Computed values

[PET-OMAD-S (machine-learned potential)] monoclinic Ga4ZnHgS8 (C2), at 1.5 GPa: V/N = 20 Å³/atom
[r²SCAN+D3(BJ)] tetragonal CdSnO2 (P4mm): V/N = 17 Å³/atom